a-InGaZnO₄ at a low density of 5.53 g/cm³, O atom (bonded to 4 Zn; to 5 Zn without the defect; 2.78 Å from the defect) at interstitial H (charge -1; as a hydroxyl; nearest metals Ga at 2.4 Å, Zn at 2.5 Å, Ga at 2.7 Å, In at 2.9 Å and Zn at 3.0 Å) by r²SCAN (remark: not checked against measurements; a learned potential made the glass; metals trap two of the electrons, and in HSE06 such forms are almost never as stable as charge +1; includes a lasting rearrangement of the glass; without the cell's charged background, about 0.2 eV higher per unit of positive charge; with the core hole its sign may differ) -> O 1s BE shift (initial state only) vs. mean O BE of the defect-free film -0.43 eV, change in the atom's initial-state O 1s binding energy on introducing the defect -0.81 eV